formula  system  functional  distance from the Pd atom to its nearest neighbour, Si (charge 0) [Å]  displacement of the Pd atom from the lattice site (charge 0) [Å]  distance from the Pd atom to its nearest neighbour, Si (charge -1) [Å]  displacement of the Pd atom from the lattice site (charge -1) [Å]  distance from the Pd atom to its nearest neighbour, Si (charge -2) [Å]  displacement of the Pd atom from the lattice site (charge -2) [Å]
zinc-blende Ge0.5Si0.5  palladium incorporated on the germanium sublattice  DD-RSH-CAM  2.30  0.25  2.30  0.18  2.27  0.08